compound  functional  remark  result
1L-BiOBr on a zirconium silicon selenide electrode  r²SCAN+rVV10 with HSE06 band edges  this method failed a lab check: a barrier's change between two contacts, against spectra  Φ_Bp 3.045 eV
amorphous Ta0.8Sr0.2O2.2 on GaN  r²SCAN with hybrid band edges  a learned potential made the glass  valence band offset (VBO, barrier for holes) 1.052 eV